DFT results

Q: What does r²SCAN+rVV10 give for the reaction O-H* + HfCp(NMe2)3 → O-Hf(C5H5)(NMe2)2* + HNMe2 (HfCp(NMe2)3 = (cyclopentadienyl)tris(dimethylamido)hafnium) at a full inhibitor layer of butylamine (bound by BuNH2 + OH* → C4H10N* + H2O; 4.2 per nm²) on amorphous HfO2 with 6.7 OH per nm² (1.19 nm² cell) (remark: not checked against measurements; a spectator ligand has slipped on or left its metal; a surface atom is drawn up, over an unknown barrier; one patch of a glass that a learned potential made)?
A: The reaction energy before product desorption, relative to the separated reactants is 2.12 eV.

Q: What does optB88-vdW//rev-vdW-DF2 give for the reaction Mo(NH2)F* → MoF* + NH2* on Mo/N-terminated β-Mo2N(001) (remark: this method puts whole depositions too far uphill)?
A: The reaction energy for separately adsorbed reactants and products is 0.57 eV.